When O on Zr–Nb–Zr(0001) is calculated with the mean of r²SCAN and BEEF-vdW (remark: may be unconverged), the adsorption-induced work-function shift ΔΦ at θ = 1/4 ML is -0.04 eV.